Calculations on Mn2CrTe6 (space group C2/m) with r2SCAN+rVV10 yield a mean atomic volume of 26 Å^3/atom.